DFT results

GGA-PBE predicts that NbIrSi (Pnma) has an E_form of -0.86 eV/atom.

HSE06 hybrid DFT gives Pb2LaF7 (P3m1) a theoretical band-gap energy of 5.91 eV.

r2SCAN meta-GGA gives NpNi4Hg (F-43m) a net magnetization of 0.00 μ_B/atom.

r2SCAN meta-GGA gives CrNbVO6 (P42nm) a calculated density of 5.15 g/cm^3 and an atomisation energy per atom of 6.19 eV/atom.